{"compound": "SrRu₂O₆", "space_group": "P3̄1m", "method": "PBEsol+DMFT", "largest local d moment surviving at long times in the paramagnet [μ_B]": 0.793, "largest instantaneous d-electron local moment [μ_B]": 1.859, "quasiparticle mass enhancement factor m*/mb": 1.934}
{"compound": "FeCuN", "space_group": "P4/nmm", "system": "at a pressure of 8 GPa", "method": "PBEsol+DMFT", "largest local d moment surviving at long times in the paramagnet [μ_B]": 3.259, "largest instantaneous d-electron local moment [μ_B]": 3.467}
{"compound": "SrMnCoP₂", "space_group": "I4̄m2", "method": "PBEsol+DMFT", "largest local d moment surviving at long times in the paramagnet [μ_B]": 0.371, "largest instantaneous d-electron local moment [μ_B]": 1.956, "quasiparticle mass enhancement factor m*/mb": 1.355}
{"compound": "MnPtNi₂", "space_group": "C2/m", "method": "PBEsol+DMFT", "largest local d moment surviving at long times in the paramagnet [μ_B]": 3.679, "largest instantaneous d-electron local moment [μ_B]": 3.820}
{"compound": "MnCo2Zn4", "space_group": "R-3m", "system": "on the lattice of MnCo2Al4", "method": "PBEsol+DMFT", "largest local d moment surviving at long times in the paramagnet [μ_B]": 3.379, "largest instantaneous d-electron local moment [μ_B]": 3.543}
{"compound": "Mg₂MnRuAl₂", "space_group": "Cmmm", "method": "PBEsol+DMFT", "largest local d moment surviving at long times in the paramagnet [μ_B]": 2.763, "largest instantaneous d-electron local moment [μ_B]": 3.035}
{"compound": "SrVNO₂", "space_group": "P4mm", "method": "PBEsol+DMFT", "largest local d moment surviving at long times in the paramagnet [μ_B]": 0.042, "largest instantaneous d-electron local moment [μ_B]": 1.509}
{"compound": "Ti₃Ni₂Zn₃", "space_group": "P6̄2m", "system": "lattice fixed to that of Ti₃Ni₂Au₃", "method": "PBEsol+DMFT", "largest local d moment surviving at long times in the paramagnet [μ_B]": 0.281, "largest instantaneous d-electron local moment [μ_B]": 1.711, "quasiparticle mass enhancement factor m*/mb": 1.251}
{"compound": "Ti₂C (dititanium carbide)", "space_group": "Fd3̄m", "method": "PBEsol+DMFT", "largest local d moment surviving at long times in the paramagnet [μ_B]": 0.055, "largest instantaneous d-electron local moment [μ_B]": 1.565, "quasiparticle mass enhancement factor m*/mb": 1.125}
{"compound": "ordered GdNiGe₀.₅Si₀.₅", "space_group": "P6̄m2", "method": "PBEsol+DMFT", "largest local d moment surviving at long times in the paramagnet [μ_B]": 0.109, "largest instantaneous d-electron local moment [μ_B]": 1.016, "quasiparticle mass enhancement factor m*/mb": 1.194}
{"compound": "V8Pd", "space_group": "I4/mmm", "system": "at 3 GPa", "method": "PBEsol+DMFT", "largest local d moment surviving at long times in the paramagnet [μ_B]": 0.215, "largest instantaneous d-electron local moment [μ_B]": 1.915, "quasiparticle mass enhancement factor m*/mb": 1.290}
{"compound": "MoCrB₂", "space_group": "Amm2", "method": "PBEsol+DMFT", "largest local d moment surviving at long times in the paramagnet [μ_B]": 0.304, "largest instantaneous d-electron local moment [μ_B]": 1.909, "quasiparticle mass enhancement factor m*/mb": 1.241}
{"compound": "WRuCoNi", "space_group": "Pmmm", "system": "ε_biax = +3% in the (001) plane", "method": "PBEsol+DMFT", "largest local d moment surviving at long times in the paramagnet [μ_B]": 0.432, "largest instantaneous d-electron local moment [μ_B]": 1.522, "quasiparticle mass enhancement factor m*/mb": 1.557}
{"compound": "ZnTiO3", "space_group": "P-1", "system": "+2% biaxial strain in the (001) plane", "method": "PBEsol+DMFT", "largest local d moment surviving at long times in the paramagnet [μ_B]": 0.029, "largest instantaneous d-electron local moment [μ_B]": 1.191}
{"compound": "Hf₃MoCN₃", "space_group": "Pm3̄m", "method": "PBEsol+DMFT", "largest local d moment surviving at long times in the paramagnet [μ_B]": 0.702, "largest instantaneous d-electron local moment [μ_B]": 1.779, "quasiparticle mass enhancement factor m*/mb": 1.559}
{"compound": "LaCoIn₅", "space_group": "P4/mmm", "method": "PBEsol+DMFT", "largest local d moment surviving at long times in the paramagnet [μ_B]": 0.138, "largest instantaneous d-electron local moment [μ_B]": 1.398, "quasiparticle mass enhancement factor m*/mb": 1.188}
{"compound": "CoSnCl₅F", "space_group": "P1", "method": "PBEsol+DMFT", "largest local d moment surviving at long times in the paramagnet [μ_B]": 2.968, "largest instantaneous d-electron local moment [μ_B]": 2.979}
{"compound": "BaCdCu₂O₄", "space_group": "Cmmm", "method": "PBEsol+DMFT", "largest local d moment surviving at long times in the paramagnet [μ_B]": 0.822, "largest instantaneous d-electron local moment [μ_B]": 0.932}
{"compound": "L12 Pd3Sn", "space_group": "Pm-3m", "system": "-1.5% biaxial strain in the (111) plane", "method": "PBEsol+DMFT", "largest local d moment surviving at long times in the paramagnet [μ_B]": 0.018, "largest instantaneous d-electron local moment [μ_B]": 0.673, "quasiparticle mass enhancement factor m*/mb": 1.026}
{"compound": "hexagonal molybdenum ditelluride", "system": "uniaxial strain ∥ [11̄00]: +0.75%", "method": "PBEsol+DMFT", "largest local d moment surviving at long times in the paramagnet [μ_B]": 0.000, "largest instantaneous d-electron local moment [μ_B]": 1.794}
{"compound": "SnVSe₂Te₂", "space_group": "P3m1", "method": "PBEsol+DMFT", "largest local d moment surviving at long times in the paramagnet [μ_B]": 0.772, "largest instantaneous d-electron local moment [μ_B]": 1.993, "quasiparticle mass enhancement factor m*/mb": 1.570}
{"compound": "CdI2-type nickel dioxide", "method": "PBEsol+DMFT", "largest local d moment surviving at long times in the paramagnet [μ_B]": 0.000, "largest instantaneous d-electron local moment [μ_B]": 1.195}
{"compound": "CoTeI", "space_group": "Pmmn", "system": "at a pressure of 3 GPa", "method": "PBEsol+DMFT", "largest local d moment surviving at long times in the paramagnet [μ_B]": 0.195, "largest instantaneous d-electron local moment [μ_B]": 1.336, "quasiparticle mass enhancement factor m*/mb": 1.473}
{"compound": "Nb2CSb", "space_group": "P63/mmc", "system": "on the lattice of Hf2CSb", "method": "PBEsol+DMFT", "largest local d moment surviving at long times in the paramagnet [μ_B]": 0.109, "largest instantaneous d-electron local moment [μ_B]": 1.709, "quasiparticle mass enhancement factor m*/mb": 1.092}
{"compound": "Ti2Au", "space_group": "I4/mmm", "method": "PBEsol+DMFT", "largest local d moment surviving at long times in the paramagnet [μ_B]": 0.080, "largest instantaneous d-electron local moment [μ_B]": 1.660, "quasiparticle mass enhancement factor m*/mb": 1.162}
{"compound": "TiFe₄Pd", "space_group": "F4̄3m", "system": "lattice fixed to that of ZrFe₄Pd", "method": "PBEsol+DMFT", "largest local d moment surviving at long times in the paramagnet [μ_B]": 1.718, "largest instantaneous d-electron local moment [μ_B]": 2.355, "quasiparticle mass enhancement factor m*/mb": 3.957}
{"compound": "NiRe₂O₈ (nickel perrhenate)", "space_group": "P3̄m1", "system": "ε_biax = +2% in the (0001) plane", "method": "PBEsol+DMFT", "largest local d moment surviving at long times in the paramagnet [μ_B]": 1.826, "largest instantaneous d-electron local moment [μ_B]": 1.886}
{"compound": "NbAuZn", "space_group": "Cmcm", "method": "PBEsol+DMFT", "largest local d moment surviving at long times in the paramagnet [μ_B]": 0.287, "largest instantaneous d-electron local moment [μ_B]": 1.840, "quasiparticle mass enhancement factor m*/mb": 1.199}
{"compound": "MoGe₂ (molybdenum digermanide)", "space_group": "P6₂22", "method": "PBEsol+DMFT", "largest local d moment surviving at long times in the paramagnet [μ_B]": 0.000, "largest instantaneous d-electron local moment [μ_B]": 1.727, "quasiparticle mass enhancement factor m*/mb": 1.075}
{"compound": "Sc₃CoAl₃Ge₂", "space_group": "P6̄2m", "method": "PBEsol+DMFT", "largest local d moment surviving at long times in the paramagnet [μ_B]": 0.055, "largest instantaneous d-electron local moment [μ_B]": 1.373, "quasiparticle mass enhancement factor m*/mb": 1.068}
{"compound": "Ti₃Cu₂Zn", "space_group": "P4/mmm", "system": "lattice fixed to that of Sc₃Cu₂Zn", "method": "PBEsol+DMFT", "largest local d moment surviving at long times in the paramagnet [μ_B]": 0.753, "largest instantaneous d-electron local moment [μ_B]": 1.821, "quasiparticle mass enhancement factor m*/mb": 1.697}
{"compound": "Mo₂W₅", "space_group": "R3̄m", "method": "PBEsol+DMFT", "largest local d moment surviving at long times in the paramagnet [μ_B]": 0.023, "largest instantaneous d-electron local moment [μ_B]": 1.718, "quasiparticle mass enhancement factor m*/mb": 1.027}